full-Heusler Rh₂MnPb / r2SCAN meta-GGA / shear modulus G 51 GPa / tensile modulus 139 GPa
tetragonal Fe₃B₂ (No. 127) / r2SCAN meta-GGA / formation energy -0.26 eV/atom
B2 FeCo / OFR2 / magnetization M 2.30 Bohr magnetons per atom [experiment: saturation moment per atom 2.5 μB (ordered CsCl type, 298 K, atomically ordered, approximate value)]
cubic NaTl₂InF₆ (No. 225) / r2SCAN meta-GGA / formation energy -2.55 eV/atom
LiVSiO4 (Cmcm) / r2SCAN+U+rVV10 / formation energy -2.77 eV/atom
ScIn (P4/mmm) / r2SCAN meta-GGA / formation energy -0.56 eV/atom
Nb3Cr3C (Fd-3m) / r2SCAN meta-GGA / volume 13.6 Å³ per atom
tetragonal Hf₄Ni₃As₈ (No. 115) / PBEsol+DMFT at 600 K with a fixed double counting, paramagnetic / paramagnetic DMFT band gap 0.0 eV / DFT+DMFT mass enhancement factor 1.08 / Sommerfeld coefficient γ per formula unit from DMFT 9.5 mJ/(mol K²) / largest equal-time local moment ⟨m_z²⟩^(1/2) from dynamical mean-field theory (DMFT) 0.97 μB / maximum single-axis long-lived local moment of the paramagnetic phase from DMFT 0.04 μB
KBaAlH6 (Pnma) / r2SCAN meta-GGA / ρ 2.80 g/cc / cohesive energy per atom 2.71 eV/atom
monoclinic Sn₃S₄ (No. 12) / r2SCAN+rVV10 / magnetization M 0.00 Bohr magnetons per atom
monoclinic Ta₂V₃C₄ (No. 12) / r2SCAN meta-GGA / ρ 9.76 g/cc / E_hull (compound itself excluded from the hull) 88 meV per atom / cohesive energy per atom 7.30 eV/atom / DOS at the Fermi level 0.41 per eV per atom
orthorhombic ScPdGa (No. 62) / r2SCAN meta-GGA / compression modulus 115 GPa
Co3Ga3Ge (R-3m) / r2SCAN meta-GGA / compression modulus 163 GPa
orthorhombic Rb₂Cu₂Cl₅ (No. 62) / HSE06 hybrid DFT / formation energy -1.32 eV/atom
NaSrAsO4 (P61) / r2SCAN meta-GGA / volume 15.0 Å³ per atom
Cs2RuO4 (Pnma), (101) surface / r2SCAN meta-GGA / γ_surf 0.23 J m-2